Computed values

EAM (force field) run on Co10MoTa [R-3] finished: single-crystal elastic constant C44 = 49.25 GPa, isotropic Poisson ratio (VRH) = 0.375, polycrystalline longitudinal elastic wave velocity vl = 4.897 km s⁻¹, aggregate shear-wave velocity VS = 2.190 km s⁻¹, θD from elastic constants = 321.4 K
HSE06+D3 run on C30H20 [P-1], at 2 GPa finished: lattice parameter along the a axis = 8.983 Å, cell length c = 10.52 Å, density = 1.450 g/cm^3, mean nearest-neighbor separation = 1.143 Å, smallest first-neighbour distance of hydrogen = 1.078 Å, maximum first-shell H–neighbour separation r_max = 1.084 Å
BLYP run on Pd3V2 [I4/mmm], -3% uniaxial strain along [110] finished: D(E) averaged from about 0.2 eV below to about 0.2 eV above EF = 1.041 states/eV per atom
HISS run on Mn2Au5Si [Pbam] finished: magnetic moment = 1.19 μB per atom
OFR2 run on Sc6AlGaO [I-4m2] finished: D(E) averaged from about 0.4 eV below to about 0.4 eV above EF = 0.990 states/eV per atom
BEEF-vdW run on AsBiGa2 [I-42d] (remark: doubtful: it includes the strain energy of another functional's geometry) finished: heat of formation = -0.12 eV atom⁻¹
LDA run on La4PTe3 [I4/mmm] finished: computed electronic band gap = 0.00 eV
PBEsol run on Sn2BO3Br [P321] finished: computed electronic band gap = 2.47 eV